Simulation summary

1. Cu2InSn (space group Pmmn), started as P21/m: LDA (remark: doubtful: it includes the strain energy of another functional's geometry) enthalpy of formation 0.07 eV atom⁻¹
2. NbMo2CrN4 (space group P3m1), P3m1-ordered, unlike-pair fraction 14%: LDA (remark: doubtful: it includes the strain energy of another functional's geometry) enthalpy of formation -0.97 eV atom⁻¹
3. TaMoSi2C4 (space group P3m1): SCAN (remark: doubtful: it includes the strain energy of another functional's geometry) enthalpy of formation 0.09 eV atom⁻¹
4. Sc3Zn (space group Pm-3m): MACE-MPA-0 (machine-learned potential) enthalpy of formation -0.10 eV atom⁻¹
5. Al3In2P2Sb3 (space group Cm): optB88-vdW (remark: doubtful: it includes the strain energy of another functional's geometry) enthalpy of formation -0.29 eV atom⁻¹
6. Ga2AlPSe3 (space group Cm): PET-MAD-S 1.6 (machine-learned potential) enthalpy of formation -0.74 eV atom⁻¹
7. BaPdP2 (space group Cmcm): PBEsol enthalpy of formation -0.87 eV atom⁻¹
8. NiCuAl (space group Imma): MS-PBEl (remark: doubtful: it includes the strain energy of another functional's geometry) enthalpy of formation -0.25 eV atom⁻¹